Si(100)-(2×1), with one Cl on each dimer atom, Br atom (bonded to Si of the surface) of reacted HfBr4 (split into Br3ClHf (with Cl from the slab, with no bond to the surface) and Br (on Si)), coverage 0.85 per nm² / r2SCAN on r2SCAN+rVV10 geometries (remark: other products may be lower) / ground-state q$_{Bader}$(Br): -0.64 e / Bader atomic charge q(Br) in the core-hole final state, hole charge counted: 0.03 e / Bader electron gain ΔN of the adsorbate in response to core ionization (overestimates the transferred charge): 0.26